First-principles data

| Compound | Space group | System | Functional | Remark | Result |
|---|---|---|---|---|---|
| ordered K0.5Na0.5CdSb(11-20) surface | P-3m1 | thickness t = 4.8 Å | HSE | - | electron affinity 2.7 eV |
| MgPb2S2Se | P-3m1 | neutral selenium-on-lead antisite (SePb), 24-atom supercell, elemental reference states | r²SCAN | - | formation energy 2.4 eV |
| In4GeS3 | Pmmn | - | HSE | doubtful: it includes the strain energy of another functional's geometry | formation energy -0.3 eV/atom |
| VPd7 | I4/mmm | - | HSE | doubtful: it includes the strain energy of another functional's geometry | formation energy -0.2 eV/atom |